Within r2SCANh, Cu8Ga7VO16 in C2/m is found to have a computed Eg of 2.02 eV.
CaGe₈O₄₈Te₈Zn₇ in P312, No. 149 was studied in r2SCANh, where its computed Eg equals 3.93 eV.